Calculated properties

[PBEsol] NaMg2AlSe4 (I-42m): lowest zone-center optical phonon frequency (negative if imaginary) = 63.62 1/cm
[r²SCAN] MoPdSi (molybdenum palladium silicide) (Pnma): lowest zone-center optical phonon frequency (negative if imaginary) = 89.68 1/cm
[PET-OMat-S (machine-learned potential)] Co2Pd8Ga intermetallic (C2/m): lowest zone-center optical phonon frequency (negative if imaginary) = 75.75 1/cm
[PBEsol] Mo2FePt9 intermetallic (P4/mmm) (remark: doubtful): lowest zone-center optical phonon frequency (negative if imaginary) = 66.34 1/cm
[PET-OMat-S (machine-learned potential)] Ir2Rh3Ag intermetallic (P3m1): lowest zone-center optical phonon frequency (negative if imaginary) = 40.01 1/cm
[MACE-MPA-0 (machine-learned potential)] NbCu3 (I4/mmm): lowest zone-center optical phonon frequency (negative if imaginary) = 150.9 1/cm
[PBEsol] SrAl2P2 (strontium aluminum phosphide) (P6_3/mmc): lowest zone-center optical phonon frequency (negative if imaginary) = 52.06 1/cm
[PBEsol] K2TeCl4I2 (I4/m): lowest zone-center optical phonon frequency (negative if imaginary) = 26.64 1/cm, mean clamped-ion dielectric constant = 3.992, direction-averaged n(0) = 1.998, signed birefringence (n_ε − n_ω) = 0.316